rhombohedral ordered Cs2.25K0.75B6O10Br (R3m) was studied in PBE0, where its net spin moment equals 0.0 Bohr magnetons per atom.

Zr4Ta2Pd16Ga7 (P4/mmm) was studied in r2SCAN meta-GGA, where its net spin moment equals 0.0 Bohr magnetons per atom.

Within r2SCAN meta-GGA, cubic Co2ScSb (Fm-3m) is found to have a net spin moment of 0.5 Bohr magnetons per atom.

CaHf15O31 (P1) was studied in r2SCAN meta-GGA, where its net spin moment equals 0.0 Bohr magnetons per atom.

rhombohedral Ga4Pt3Fe (R3) was studied in r2SCAN meta-GGA (remark: the magnetic order is undecided), where its net spin moment equals 0.0 Bohr magnetons per atom.

Within r2SCAN+rVV10, orthorhombic CeTeCl (Pnma) (remark: the magnetic order is undecided) is found to have a net spin moment of 0.0 Bohr magnetons per atom.

Within r2SCAN+U, scheelite-type calcium molybdate is found to have a net spin moment of 0.0 Bohr magnetons per atom.

rhombohedral TcSn3La12O24 (R-3) was studied in r2SCAN meta-GGA (remark: the magnetic order is undecided), where its net spin moment equals 0.1 Bohr magnetons per atom.